Calculated properties

Task: estimate the r2SCAN result for chalcopyrite ZnGeP2.
Answer: formation enthalpy -0.29 eV atom⁻¹
When ZnGeP2 (I-42d) is measured, the formation enthalpy is -96.7 kJ/mol.